First-principles data

According to HSE06, Ti2Mo5Co (Pmmm) has a D(E) averaged from about 0.2 eV below to about 0.2 eV above E_F of 0.547 states/eV per atom, a spin polarization near E_F of 19.90 % and a largest local magnetic moment (spin contribution) of 1.797 μB. According to r2SCAN+rVV10, TiMoReS6 (P3m1, trigonal) has a D(E) averaged from about 0.2 eV below to about 0.2 eV above E_F of 0.358 states/eV per atom and a largest local magnetic moment (spin contribution) of 0.384 μB. At the r2SCAN level, In4BSb5 (R-3m) shows a D(E) averaged from about 0.2 eV below to about 0.2 eV above E_F of 0.510 states/eV per atom. According to LDA, Sc4PSe3 (I4/mmm) (on the lattice of Sc4AsSe3) has a D(E) averaged from about 0.2 eV below to about 0.2 eV above E_F of 0.467 states/eV per atom.